{"compound": "Sm3Ru4Ge13", "space_group": "#115", "system": "(0 0 1) slab", "method": "DFT (r2SCAN)", "γ_surf [J/m2]": 0.72}